Computed values

When CuAu-ordered Ga₂AsSb [P4̄m2] (-1.2% biaxial strain in the (001) plane) is calculated with DFT-LDA, the lowest optical phonon at the zone centre (negative if imaginary) is 61.12 cm⁻¹.
When HfTiGe2 [R-3m] is calculated with PET-OMAD-S (machine-learned potential), the lowest optical phonon at the zone centre (negative if imaginary) is 151.9 cm⁻¹.
We ran rev-vdW-DF2 on Re1 S1 Se1 [R3m] and found that its lowest optical phonon at the zone centre (negative if imaginary) is 155.3 cm⁻¹.
When In2GaPAs2 [Imm2] is calculated with DFT (PBEsol), the lowest optical phonon at the zone centre (negative if imaginary) is 53.66 cm⁻¹.